Task: estimate the SevenNet-l3i5 (machine-learned potential) result for CdSr5O6 [No. 47].
Answer: E_form -2.44 eV per atom

Task: estimate the PET-OMat-S+D3(BJ) (machine-learned potential) result for InSbY3Al3N8 [No. 6].
Answer: E_form -1.07 eV per atom